DFT results

crystal, system, method, remark, result
an isolated pair of neutral P and Pb atoms, "lowest electronic state found, head-on collision, by centre-of-mass energy", scalar-relativistic ωB97M-V, not checked against measurements, distance of closest approach (at 300 eV) 0.846 Å; distance of closest approach (at 1000 eV) 0.603 Å; distance of closest approach (at 3000 eV) 0.4201 Å
an isolated pair of neutral Ar and Hg atoms, "lowest electronic state found, head-on collision, by centre-of-mass energy", scalar-relativistic ωB97M-V, not checked against measurements, distance of closest approach (at 1 eV) 2.485 Å; distance of closest approach (at 3 eV) 2.134 Å; distance of closest approach (at 10 eV) 1.756 Å; distance of closest approach (at 30 eV) 1.439 Å; distance of closest approach (at 100 eV) 1.120 Å; distance of closest approach (at 300 eV) 0.864 Å